Computed values

With r2SCAN, we obtain for HgO₄WZn (Cc) a volume of 14.9 Å³ per atom.

Calculations on Al₂InN₄Sc (R-3m) (external pressure of 10 GPa) with AM05 yield a calculated band gap of 1.46 eV.